Computed values

With r2SCAN + spin-orbit coupling, we obtain for VCrC [P3m1] an anisotropy constant K of 0.044 MJ/m³ and a magnetocrystalline anisotropy (MCA) of 0.0084 meV per magnetic atom.